GeH2(NiPr2) + H⁻ channel of DEA to gaseous GeH3(NiPr2) / PBE0-D3(BJ)//ωB97X-D3(BJ) (remark: not checked against measurements) / thermochemical threshold energy at 0 K 2.58 eV